model SiOCH: methylated a-SiO2, 2.8 Si-CH3 nm⁻², 1.4 OH nm⁻², reaction O-[C3H9Si]* + AlH3(NMe3) → O-AlH2(NMe3)* + [C3H9Si]H (AlH3(NMe3) = trihydrido(trimethylamine)aluminium) at a full inhibitor layer of (dimethylamino)trimethylsilane (bound by SiMe3(NMe2) + H* → SiC3H9* + C2H7N; 0.7 per nm²), A = 1.45 nm², P = 10 Pa by transition-state theory on optB88-vdW//r2SCAN+rVV10 (remark: not checked against measurements; an unconfirmed saddle; one patch of a glass that a learned potential made; the slab may have a lower form; with estimated vibrations) => lg(k/s⁻¹) for the reaction starting from the adsorbed state, 250 °C 1.9
clean TiN (100) facet, reaction [C3H5O]* + Ru(tmm)(CO)3 → [C3H5O]Ru(tmm)(CO)2* + CO (Ru(tmm)(CO)3 = tricarbonyl(trimethylenemethane)ruthenium) at a full inhibitor layer of acetone (bound by acetone → C3H5O* + ½ H2; 3.4 per nm²), simulation cell cross-section 1.78 nm² by rev-vdW-DF2//r2SCAN+rVV10 (remark: not checked against measurements; a higher saddle may lie on the way; from a constrained structure, not a true saddle; its electronic state is in doubt; the constraint may raise the top; the true top may be higher) => transition-state energy relative to the adsorbed state 2.86 eV